Computed values

| formula | symmetry | case | functional | remark | result |
|---|---|---|---|---|---|
| tetragonal MgSc$_2$S$_3$ | I4/mmm | - | r2SCAN | - | density 3.30 g/cm³; energy above competing phases 37 meV/atom; cohesive energy 5.03 eV/atom; states at Fermi level 0.34 per eV per atom |
| cubic V$_2$MoRu | F$\bar{4}$3m | - | r2SCAN | - | shear modulus 104 GPa; Young's modulus 271 GPa |
| trigonal PbLa$_2$Br$_2$ | P$\bar{3}$m1 | - | HSEsol | without LO-TO splitting | highest zone-center phonon 154 cm⁻¹ |
| orthorhombic Sr$_2$ZnSi$_3$ | Fmmm | - | isotropic Eliashberg theory in r2SCAN | - | superconducting temperature by isotropic Eliashberg theory 6.8 K |
| SrGa2As2 | P2/m | - | strained cells' stresses (r2SCAN) | - | longitudinal modulus, as AMSET was given it 111 GPa |
| orthorhombic Fe$_2$NiB | Pnma | (010) surface plane | r2SCAN | - | work function 3.8 eV |
| triclinic Na$_3$NiO$_3$ | P$\bar{1}$ | - | r2SCAN | - | free path beyond which half of the heat is carried at 300 K by the Boltzmann equation in r2SCAN 14.3 nm; share of the heat-carrying phonons' scattering that is by four-phonon collisions at 300 K by the Boltzmann equation in r2SCAN 11.9 % |
| hexagonal YAgSi | P$\bar{6}$2m | - | r2SCAN | - | formation energy -0.6 eV per atom |
| LiNiTiO4 | Imma | - | r2SCAN+U | - | formation energy -2.3 eV per atom |
| orthorhombic YSc$_2$O$_4$ | Cmcm | (001) surface plane | r2SCAN | - | surface energy 1.4 J/m² |
| cubic Ti$_3$AlH$_3$ | Pm$\bar{3}$n | - | r2SCAN | - | formation energy -0.5 eV per atom |
| tetragonal BiIn$_4$Se$_3$ | I4/mmm | - | the bands' velocities (r2SCAN, with PBEsol's spin-orbit correction) | - | plasma energy in r2SCAN, with any correction for spin-orbit coupling 5.01 eV |
| ScVB4 | P6/mmm | (10-12) surface | r2SCAN | - | work function 4.1 eV |
| cubic In$_3$GaAs$_4$ | P$\bar{4}$3m | (310) surface plane | r2SCAN+rVV10 | - | surface energy 0.6 J/m² |
| monoclinic Lu$_2$WO$_6$ | P2/c | - | Boltzmann equation in the hybrid HSE06 | - | share of the lattice thermal conductivity that is tunnelling between modes at 300 K by the Boltzmann equation in HSE06 11.04 %; ratio of the best direction's lattice thermal conductivity to the worst's at 300 K by the Boltzmann equation in HSE06 1.35; lattice thermal conductivity in its worst direction at 300 K by the Boltzmann equation in HSE06 3.74 W/(m K); mean width of the phonons, as a share of their frequency, at 300 K by the Boltzmann equation in HSE06 2.11 %; mean lattice thermal conductivity in HSE06 at 300 K 4.51 W/(m K) |
| LaMoO3 | Pnma | - | r2SCAN+U | - | magnetic moment 0.0 μB per atom |
| orthorhombic SrZn$_2$O$_3$ | Immm | - | HSE06 | - | calculated band gap 3.0 eV |
| tetragonal BaPd$_2$Zn$_2$ | I4/mmm | - | r2SCAN | - | volume 21 Å³ per atom |
| monoclinic Ti$_5$N$_2$ | C2/c | - | r2SCAN with the coupling to phonons | - | Sommerfeld coefficient γ in r2SCAN 11.59 mJ/(mol K²) |
| Mg4Se3S | R3m | - | phonons at Γ and the response to a field (r2SCAN+rVV10) | - | static permittivity, as AMSET was given it 6.5; polar phonon's effective energy 45 meV |
| hexagonal DyNiAl | P$\bar{6}$2m | - | r2SCAN | - | formation energy -0.6 eV per atom |
| Ti6N5 | C2/m | (10-1) surface | r2SCAN | - | surface energy 1.7 J/m² |
| orthorhombic Cd$_4$TeS$_3$ | Pmn2$_1$ | - | HSEsol, of the electrons alone, at long wavelengths | - | birefringence 0.032; refractive index 2.398 |
| tetragonal CuHg$_2$AlTe$_4$ | I$\bar{4}$2m | - | HSE06 | - | formation energy -0.4 eV per atom |